Simulation summary

When RbMgP [#129] is calculated with LDA, the hole mass (harmonic mean over directions) is 0.707 m_e.
When Cs2Na2Tl2BiSb [Pm] is calculated with r2SCAN, the hole mass (harmonic mean over directions) is 0.437 m_e and the energy of mixing from CsNaTlBi and CsNaTlSb in the R3m structure is 0.417 meV/atom.
When Cu2ZnSiS2Te2 [#42] is calculated with N12, the hole mass (harmonic mean over directions) is 0.425 m_e.
We ran MS1 on NaLiBe2P2 [#164] and found that its hole mass (harmonic mean over directions) is 0.474 m_e.
We ran r2SCAN+SOC on BaAs2Te2Se6 [#2] (remark: doubtful) and found that its hole mass (harmonic mean over directions) is 0.824 m_e.
We ran LDA on Ga2SSeTe [#9] and found that its hole mass (harmonic mean over directions) is 0.512 m_e.
When K4InBr2Cl3 [C2/m] is calculated with vdW-DF2, the hole mass (harmonic mean over directions) is 1.125 m_e.
When Zn2SnGeAs4 [#82] is calculated with r2SCAN, the hole mass (harmonic mean over directions) is 0.081 m_e.
When CuAlSeTe [#9] is calculated with HSE12, the hole mass (harmonic mean over directions) is 0.363 m_e.
When Li2RaSiS4 [#121] is calculated with PBEsol, the hole mass (harmonic mean over directions) is 0.988 m_e, the shear modulus (Hill average) is 20.74 GPa, the Young's modulus (Hill average) is 53.80 GPa, the elastic constant C11 is 74.21 GPa and the elastic constant C12 is 36.93 GPa.
When Cd4O2SeS [I-4] is calculated with r2SCAN, the hole mass (harmonic mean over directions) is 0.208 m_e, the shear modulus (Hill average) is 16.00 GPa, the Young's modulus (Hill average) is 44.94 GPa, the energy of mixing from Cd2OS and Cd2OSe in the I-42d structure is 2.508 meV/atom, the Poisson's ratio (Hill average) is 0.404 and the longitudinal speed of sound in a polycrystal is 4.128 km/s.
When TeP2O6ClF [P3] is calculated with LDA, the hole mass (harmonic mean over directions) is 2.664 m_e.